Task: estimate the HSE06 hybrid DFT result for the (100) facet of FeIrCaGe₂ (I4̄m2, tetragonal) (6.1 Å thick film).
Answer: density of states within about 0.2 eV of the Fermi level 0.231 states/eV per atom, spin polarisation near the Fermi level -2.74 % and largest spin moment on one atom 3.185 μB